Computed values

1. gas-phase reaction B(iBu)Cl2 → BCl2 + iBu: CCSD(T)//PBE0-D3(BJ) (remark: not checked against measurements) bond dissociation enthalpy at 298 K 430.7 kJ mol⁻¹
2. clean RuAl(110), surface Al atom (bonded to 6 Ru and 4 Al, and to F of the adsorbate; level with the adsorbate-free surface's top heavy atom) beside intact adsorbed BF3, surface concentration Γ = 1.00 nm⁻²: PBEsol ΔSCF on r²SCAN+rVV10 geometries (remark: its lab check passed, but had no case like this) Al 2p3/2 BE shift from the substrate signal 0.67 eV
3. amorphous multicomponent oxide with In, Ga and Zn cations in a mole ratio of 1:2:1, In atom (bonded to 5 O at 2.08 to 2.27 Å), quenched structure 1, no defects: LAK on r²SCAN geometries (remark: such values missed their lab check, which had only other elements; a learned potential made the glass) QCC C_Q for In-115 -161 MHz
4. isolated neutral P–W atom pair, lowest state found, impact parameter b = 0, vs. Ecm: scalar-relativistic MP2 (remark: not checked against measurements) distance of closest approach r0 at E = 1000 eV 0.571 angstrom
5. Mo native oxide, modeled as a-MoO3 with 4.1 OH/nm², RuO4 adsorbed, lateral cell area: 1.46 nm²: r²SCAN+rVV10 (remark: one patch of a glass that a learned potential made) shortest adsorbate–surface O–Mo distance (O of the adsorbate, Mo of the surface) 2.93 angstrom, net QTAIM (Bader) charge of the adsorbed species -0.01 e
6. elementary step NH3* → NH2* + H* on the Ni-terminated (100) surface of δ-Ni2Si (axes b < a < c): optB88-vdW//rev-vdW-DF2 (remark: not checked against measurements) reaction energy E_rxn, non-interacting separate adsorbates 0.20 eV
7. gas-phase dissociative electron attachment e⁻ + Cr(acac) → Cr⁻ + acac, acac: acetylacetonato: B2GP-PLYP-D3(BJ)//ωB97X-D3(BJ) (remark: not checked against measurements) thermodynamic energy threshold E_thr at 0 K 3.15 eV
8. amorphous TiO2 with 4.1 OH per nm², carrying the product of O-H* + MoF6 → O-MoF5* + HF (with that O pulled off the surface in the product's settled form), reaction MoOF5* + H2 → MoHOF4* + HF, 1.46 nm² cell: HSE06-D3(BJ)//r²SCAN+rVV10 (remark: not checked against measurements; one patch of a glass that a learned potential made; the precursor's own reaction is doubtful; the reference surface relaxed to a lower form; the surface rearranged as it relaxed) ETS relative to the separated reactants 1.49 eV, ΔE, separated reactants → adsorbed products 0.93 eV, reaction energy from the separated reactants to the separated products 1.29 eV, overall reaction energy, separated reactants to separated products (annealed surface) 1.08 eV, by-product desorption energy 0.36 eV
9. decomposition of surface-bound MoO(OH)Br2 to surface-bound MoOBr2 and OH on silicon-terminated Mo3Si(110): harmonic transition-state theory on RPBE//rev-vdW-DF2 base-10 logarithm of the forward reaction rate constant in s⁻¹ at 200 °C 10.6, base-10 logarithm of the forward reaction rate constant in s⁻¹ at 300 °C 11.1, base-10 logarithm of the forward reaction rate constant in s⁻¹ at 400 °C 11.4, log10(k_rev/s⁻¹) at 300 °C, per site at unit coverages 7.9
10. bixbyite In2O3 [Ia-3], Y on In's site, in its lowest form at each charge: HSE06 (remark: the supercell may bias an open shell's anisotropy; not checked against measurements) biaxial strain coefficient of the defect formation energy ((001) plane, tensile positive), lowest value over all orientations, charge state +1, Fermi energy at the valence-band edge -101 meV/%, upper bound over defect orientations of the formation energy change per unit tensile biaxial strain in the (001) plane, charge +1, Fermi level at VBM -4 meV/%, lowest slope of formation energy vs. tensile strain among defect orientations, uniaxial stress along [110], charge +1, Fermi level at the valence band maximum -38 meV/%, upper limit over orientations of the formation energy vs. tensile strain slope, uniaxial stress along [110], charge +1, Fermi energy at the valence band edge 35 meV/%
11. Ga-doped wurtzite AlN with Ga on 66.7% of cation sites, 0 GPa, one Ga32Al16N48 quasirandom supercell, lowest of the unconstrained ferroelectric switching paths found, 48 formula units: PBEsol (remark: not checked against measurements) activation barrier for ferroelectric switching 107.4 meV per formula unit
12. Mo_4 cluster on the clean m-HfO2(-111) surface, most stable configuration found, no reaction with the surface: HSE06+D3(BJ)//r²SCAN+rVV10 (remark: the same calculation in r2SCAN+rVV10 missed its lab check; rests on an intact structure that is metastable against reacting with the surface; the program warned about an electronic state) binding energy per atom relative to isolated adatoms (positive = bound) 2.00 eV
13. gaseous HfF4(thf), name: tetrafluoro(tetrahydrofuran)hafnium: PBE0-D3(BJ)//ωB97X-D3(BJ) (remark: not checked against measurements) vertical ionisation energy (VIE) 10.96 eV, adiabatic ionisation potential (AIP) for forming the cation as weakly bound fragments 9.75 eV
14. gas-phase reaction ZrF → Zr + F: a collision-limit estimate on ωB97M(2)//PBE0-D3(BJ) (remark: not checked against measurements; a ground state's spin is unsure; spin-orbit coupling is treated only roughly) upper-limit estimate of log10(k∞ / s⁻¹) at T = 200 °C -52.7, upper-limit estimate of log10(k∞ / s⁻¹) at T = 300 °C -40.8, upper-limit estimate of log10(k∞ / s⁻¹) at T = 400 °C -32.5
15. single Pd atom on freestanding monolayer 1H-TaS2 with an O_S substitutional defect in the upper face: r²SCAN+rVV10 on rev-vdW-DF2 geometries (remark: not checked against measurements; a trap on the path costs more to leave; noisy, as this method makes the sheet falsely magnetic) ΔE‡ for downward passage through the sheet, relative to the landing site on the upper face 2.59 eV, Eb(bottom→top) through the sheet, referenced to the landing site 2.89 eV
16. a shorted capacitor of polar (Pca21) Hf0.5Zr0.5O2 (001) between Ti-ended TiN(111) electrodes, 8 cation planes thick, ordered alloy, rock-salt TiN strained to fit the film, abrupt single-domain model, polarization counted from cubic fluorite, with 1/2 O removed for each outermost cation at its top interface, polarized away from the top interface: LDA on r²SCAN+rVV10 geometries (remark: the same calculation in HSE06 missed its lab check; the film became distorted at an interface) n-type SBH (polarization away from the interface) 0.83 eV, φBn at the interface where P points from the film into the electrode 0.41 eV, hole injection barrier at the electrode from which the polarization points away 3.13 eV, Φp (P pointing toward the interface) 3.55 eV
17. the gas-phase dissociative electron attachment e⁻ + OsO4 → OsO3⁻ + O: r²SCAN-D4//ωB97X-D3(BJ) (remark: not checked against measurements) thermodynamic energy threshold E_thr at 0 K 2.72 eV
18. amorphous In-Ga oxide (In:Ga = 2:1), H atom (neighbours In at 1.86 Å (which has 6 O), In at 2.11 Å (3 O); nearest O at 2.47 and 2.62 Å) at an O vacancy holding one H (charge -1; as H on metal; the missing O was bonded to 2 In and 1 Ga; nearest metals In at 1.4 Å, In at 1.9 Å, Ga at 2.2 Å, In at 3.4 Å and In at 3.4 Å): r2SCAN (remark: such values missed their lab check, which had only other elements; a learned potential made the glass; metals trap two of the electrons, and in HSE06 such forms are almost never as stable as charge +1) ²H quadrupole coupling constant C_Q 0.040 MHz, electric field gradient asymmetry parameter 0.19
19. cubic Nb [Im-3m], point defect O_i: PBEsol (remark: not checked against measurements) formation energy above that of the most favorable O site 0.00 eV
20. gas-phase reaction AlH2(CH3CH(CH3)O) → AlH3 + CH3C(CH3)O: ωB97M-V//PBE0-D3(BJ) (remark: this method missed its lab check) ΔHr(T = 298 K) 185.8 kJ mol⁻¹
21. rutile TiO2 with 2 Ga for Ti and 1 W for Ti in 8 formula units, lowest arrangement found, stress-free, space group C2, the ideal rutile cell's axes a ≤ b: PBEsol (remark: the same calculation in PBEsol on the r2SCAN+rVV10 structure missed its lab check) electronic contribution to the permittivity along a 6.24, clamped-ion permittivity along the b axis 6.24, optical-frequency dielectric constant for E ∥ c 7.14
22. cubic HfSb [P2_13], DFT-r2SCAN optimised crystal structure: LAK + Boltzmann transport with a constant relaxation time (remark: the same calculation in r2SCAN missed its lab check on Hall coefficients for a constant mean free path; the mean Hall coefficient's sign depends on the scattering that is assumed) ordinary Hall coefficient for ωcτ ≪ 1 at 295 K (RH < 0 for electrons) -0.584 ×10⁻¹⁰ m³/C
23. near-interface dangling-bond defect on a Si atom bonded to three O atoms, in SiO2 on (001) silicon (model 3), 3.6 Å into the amorphous SiO2 from interface 2, total charge 0, reaction: Si-H + HF → Si-F + H2: r2SCAN (remark: one path at one site in one model; more than one step, with one saddle converged; not checked against measurements) transition-state energy relative to the isolated neutral passivated site and gas-phase HF 1.16 eV
24. H at an interstitial site in amorphous In-Zn oxide (In:Zn = 2:1 at. ratio), charge state q = +1, hydroxyl with r(O–In) = 2.22, 2.25, 2.37 Å and r(H···O) = 1.95 Å to the next O: r2SCAN (remark: a learned potential made the glass; this method's wavenumbers just missed their lab check) harmonic ν(O-H) 3398 cm⁻¹, interatomic distance of the O–H bond 0.983 angstrom, Bader charge of the hydrogen atom 0.61 e